First-principles data

Q: What does r2SCAN+rVV10 give for ordered Sn₀.₅Ge₀.₅Se (Pmc2₁)?
A: The elastic constant (C44) is 21.9 GPa, the elastic constant (C55) is 18.5 GPa and the elastic constant (C66) is 36.2 GPa.

Task: estimate the r²SCAN result for Ir1 Ni1 Si1 (F4̄3m).
Answer: elastic constant (C11) 385 GPa, elastic constant (C12) 157 GPa and elastic constant (C44) 73.7 GPa